Calculated properties

Formula; Symmetry; Case; Functional; Remark; Average nearest-neighbour interatomic distance [Å]; β (conventional cell) [°]; Mean S–neighbor distance (6 nearest neighbors) [Å]; Mean Se–neighbor distance (6 nearest neighbors) [Å]
Pb2SSeSn2Te2; Pm; (2,2) superlattice; PBE; doubtful: the cells may differ in a second way, such as a distortion that only some of them made, so their differences needn't come from the stated change; 2.968; 90.86; 3.043; 3.082